DFT results

a 2-atom Sn cluster on α-cristobalite SiO2(101) with 2.4 OSiMe3 and 2.4 OH per nm², lowest form found, unreacted with the surface; DFT-PBEsol (remark: the same calculation in r2SCAN+rVV10 missed its lab check; may include a change of the surface itself; an atom lies within the surface; the program warned about an electronic state); average binding energy per atom of the supported cluster, free-atom reference (positive = bound): 1.56 eV
a-InGaO (In:Ga = 1:5), O atom (neighbours Ga at 1.88 Å (which has 3 O), Ga at 1.91 Å (5 O), In at 2.03 Å (6 O); 3.67 Å from the defect) at an O vacancy holding one H (charge -1; as H on metal; the missing O was bonded to 3 Ga; nearest metals Ga at 1.4 Å, Ga at 1.9 Å, Ga at 2.0 Å, Ga at 3.2 Å and Ga at 3.5 Å); LAK on r2SCAN geometries (remark: such values missed their lab check; a learned potential made the glass; metals trap two of the electrons, and in HSE06 such forms are almost never as stable as charge +1); ¹⁷O QCC (C_Q): 4.50 MHz; electric-field-gradient (EFG) asymmetry η: 0.79